DFT results

compound; space group; method; result
monoclinic Na2Ru(NO)(NO2)4(OH)·2H2O; No. 12; r2SCAN + SOC; "valence spin splitting 0.00 meV; valence spin splitting coefficient α 0.00 eV Å; conduction spin splitting 0.00 meV; conduction spin splitting coefficient α 0.00 eV Å"
rhombohedral Li2BiPuO6; No. 148; r2SCAN+U; "mean Bader charge (Li) 0.90 e; mean Bader charge (Bi) 2.10 e; mean Bader charge (Pu) 2.75 e; mean Bader charge (O) -1.11 e"
orthorhombic CsRbSe; No. 62; r2SCAN+rVV10; "electron mass (along a) 0.28 m_e; electron mass (along c) 0.28 m_e; electron mass (along b) 0.30 m_e"
hexagonal ScPtP; No. 187; DFT-r2SCAN; "permittivity at 633 nm (ε1) 4.2; permittivity at 633 nm (ε2) 12"